Calculated properties

When an O atom (bonded to 1 Ga and 2 Zn; to 1 In, 1 Ga and 2 Zn without the defect; 3.84 Å from the defect) at interstitial H (charge -1; as a hydroxyl; nearest metals Ga at 2.3 Å, Ga at 2.5 Å, In at 2.7 Å, In at 2.9 Å and Ga at 2.9 Å) in amorphous InGaZnO4 (cooled at 3 K/ps) is calculated with r²SCAN (remark: not checked against measurements; a learned potential made the glass; it may ionize in a larger cell; metals trap two of the electrons, and in HSE06 such forms are almost never as stable as charge +1; includes a lasting rearrangement of the glass; without the cell's charged background, about 0.2 eV higher per unit of positive charge; with the core hole its sign may differ), the O 1s XPS binding energy shift (initial-state approximation) referenced to the mean of all O sites in the defect-free film is -0.33 eV and the change in the atom's initial-state O 1s binding energy on introducing the defect is -0.60 eV.

We ran harmonic transition-state theory on r²SCAN+rVV10//rev-vdW-DF2 on the cyclo[C(CH₂CH₃)(SiH₂)CHCHCHCH](ad) → C2H5C5H4(ad) + SiH₂(ad) step on the Si termination of IrSi(011) (unit cell with b < a < c) (remark: the same calculation in rev-vdW-DF2 missed its lab check on barriers) and found that its decadic logarithm of the forward rate coefficient in s⁻¹ at 200 °C is 1.9, its decadic logarithm of the forward rate coefficient in s⁻¹ at 300 °C is 4.0, its decadic logarithm of the forward rate coefficient in s⁻¹ at 400 °C is 5.4 and its log10 of the reverse rate constant in s⁻¹ at 300 °C, per site at unit coverages is 3.4.

We ran ωB97M-V//ωB97X-D3(BJ) on gaseous AlH2(vinyl) (name: dihydrido(vinyl)aluminium) and found that its Al 3p component of the MO hosting the attached electron after geometry relaxation of the anion is 72 %, its Al 3s component of the MO hosting the attached electron after geometry relaxation of the anion is 10 %, its C 2p component of the MO hosting the attached electron after geometry relaxation of the anion is 9 %, its residual weight of the relaxed anion's extra-electron orbital after projecting out the occupied free-atom shells is 4 % and its rms radius of the anion orbital holding the extra electron after geometry relaxation is 2.4 Å.

We ran r²SCAN+rVV10 on SiH2(NEt2)2 adsorbed on bare MgO(100) (undissociated, 0.57 molecules/nm²) and found that its shortest bond from adsorbate N to surface Mg is 2.43 Å, its shortest bond from adsorbate H to surface Mg is 2.02 Å, its shortest bond from adsorbate Si to surface O is 1.73 Å, its largest change in Si-N bond length on adsorption is 0.096 Å, its largest change in Si-H bond length on adsorption is 0.070 Å and its largest change in C-N bond length on adsorption is 0.023 Å.

When a neutral Ti atom interacting with a neutral Mn atom in vacuum (projectile: Mn, target: Ti at rest, energy: lab frame, scattering: classical, potential: repulsive part, state: lowest found) is calculated with scalar-relativistic r²SCAN (remark: not checked against measurements), the elastic stopping cross section at 215 eV is 297 eV Å², the elastic stopping cross section at 644 eV is 565 eV Å², the elastic stopping cross section at 2148 eV is 1050 eV Å² and the elastic stopping cross section at 6443 eV is 1560 eV Å².

We ran optB88-vdW//r²SCAN+rVV10 on (dimethylamino)trimethylsilane adsorbed on clean Pt(111) (in-plane cell area 1.07 nm²) (remark: not checked against measurements; its electronic state is in doubt) and found that its E_ads of the molecule (negative = bound) is -1.31 eV.

We ran BEEF-vdW on rev-vdW-DF2 geometries on an ordered monolayer of the carboxylic acid C9H18O2 (R-COOH → RCOO* + H*, R = octyl, H* on a surface anion) on clean alpha-Al₂O₃ (0001) (remark: this kind of calculation missed its lab check) and found that its most stable coverage by energy per molecule (among 2.56, 3.41 and 5.11) is 3.41 molecules/nm².

When the reaction NH2* + AcOH → OAc* + NH3 (AcOH = acetic acid) on AlN(0001), with NH2 on three in four of the top Al atoms and NH3 on the rest (1.00 nm² cell) is calculated with optB88-vdW//r²SCAN+rVV10 (remark: r2SCAN+rVV10 missed its lab check on barriers; a lower path may exist; the polar slab has an unscreened field), the activation barrier from the adsorbed state is 2.87 eV, the transition-state energy relative to the separated reactants is 2.26 eV and the largest on-path barrier, referenced to a local minimum along the path is 3.00 eV.

When a Si atom (in C4H12NSi; bonded to 2 H and N, and to N of the surface) of the adsorbed product of the step N-H* + SiH2(NEt2)2 → N-SiH2(NEt2)* + HNEt2 on β-Si₃N₄ (0001) facet functionalized with NH₂ at 6.0/nm² and NH at 6.0/nm² (surface concentration Γ = 0.67 nm⁻²) is calculated with r²SCAN on r²SCAN+rVV10 geometries (remark: the product may have lower forms), the atoms-in-molecules (AIM) charge on Si in the ground state is 2.87 e, the final-state partial charge on Si from Bader analysis, including the charge of the core hole is 2.47 e and the Bader electrons gained by the adsorbate upon core-hole creation (overestimates the charge transfer) is 0.33.

We ran optB88-vdW//rev-vdW-DF2 on CO* ⟶ C* + O* on RuAl(100) with Al termination (remark: the same calculation in rev-vdW-DF2 missed its lab check) and found that its intrinsic activation energy of the surface step, from the adsorbed reactant is 0.61 eV and its energy of the activated complex relative to the reactant in the gas phase is -0.26 eV.

We ran r²SCAN ΔSCF on an O atom (of a hydroxyl; neighbours In at 2.23 Å (which has 6 O), In at 2.28 Å (6 O), In at 2.38 Å (6 O), In at 2.58 Å (6 O); H at 0.970 Å; 0.97 Å from the defect) at interstitial H (charge +1; as a hydroxyl; nearest metals In at 2.5 Å, In at 2.5 Å, In at 2.6 Å, In at 2.7 Å and In at 2.8 Å) in In₂O₃ in the amorphous state (remark: a learned potential made the glass; without the cell's charged background, about 0.2 eV higher per unit of positive charge) and found that its O 1s core-level shift (CLS) from the mean O binding energy in the pristine film is 1.54 eV.

We ran transition-state theory on ωB97M-V//r²SCAN+rVV10 on the reaction HfCp(NMe2)3 → Hf(C5H5)(NMe2)2* + NMe2* (HfCp(NMe2)3 = (cyclopentadienyl)tris(dimethylamido)hafnium) on amorphous HfO₂ surface with an OH density of 6.7 nm⁻² (1.19 nm² supercell, gas pressure 10 Pa) (remark: r2SCAN+rVV10 missed its lab check on sticking probabilities; a higher saddle may lie on the way; includes a rearrangement of the surface; no saddle was found; one patch of a glass that a learned potential made; the path is probably at a poor site; the product can fall back, so it assumes a further step that takes 1 s; with estimated vibrations) and found that its log10 of the net turnover frequency in s⁻¹ at 150 °C, neglecting competing reactions is -4.2, its log10 of the net turnover frequency in s⁻¹ at 250 °C, neglecting competing reactions is -5.9, its log10 of the net turnover frequency in s⁻¹ at 350 °C, neglecting competing reactions is -8.2 and its log10 of the net turnover frequency in s⁻¹ at 450 °C, neglecting competing reactions is -9.9.

When CF₂C(O)CHC(CF)O* dissociation to CC(O)CHC(CF₂)O* + F* at the (111) surface of copper is calculated with optB88-vdW//rev-vdW-DF2 (remark: not checked against measurements), the ΔEr (each adsorbed species calculated separately) is -0.30 eV.

We ran rev-vdW-DF2 on the elementary step Ti(NH₂)I₄* → Ti(NH₂)I₃* + I* at the N/Ti-terminated (100) surface of TiN (remark: this method missed its lab check) and found that its intrinsic activation energy of the surface step, from the adsorbed reactant is 0.29 eV.

When rutile-type TiO₂ with 2 Sb on the Ti sublattice and 2 N on the O sublattice per 8-formula-unit cell (lowest-energy ordering found, stress-free Imm2 structure, ideal rutile setting with a ≤ b) is calculated with DFT-LDA (remark: the same calculation in r2SCAN+rVV10 missed its lab check; functionals disagree on whether it's polar; the cell is polar, so this may be a frozen ferroelectric's response; undoped rutile TiO2 comes out much too soft), the polar soft-mode frequency ωSM along a is 49 1/cm, the soft-mode wavenumber along b is 49 1/cm, the soft-mode wavenumber along c is 142 1/cm, the relative weight of the soft mode in the phonon part of the permittivity (E ∥ a) is 0.40, the soft-mode fraction of the ionic dielectric tensor component ε_ion,bb is 0.40 and the ratio of the soft-mode dielectric strength to the ionic permittivity along c is 0.10.

We ran harmonic transition-state theory on r²SCAN+rVV10//rev-vdW-DF2 on the reaction Al(N(CH3)3)* → Al* + N(CH3)3* on Al-terminated Al3Ti(110) (remark: the same calculation in rev-vdW-DF2 missed its lab check on barriers) and found that its decadic logarithm of the forward rate coefficient in s⁻¹ at 200 °C is 6.1, its decadic logarithm of the forward rate coefficient in s⁻¹ at 300 °C is 7.4, its decadic logarithm of the forward rate coefficient in s⁻¹ at 400 °C is 8.3 and its log10 of the reverse rate constant in s⁻¹ at 300 °C, per site at unit coverages is 7.1.